Within PBEsol, In substituting for Ir in Mn2IrRhCo2Al2 [P-4m2] (1 in 4) is found to have a substitution energy of 2.39 eV.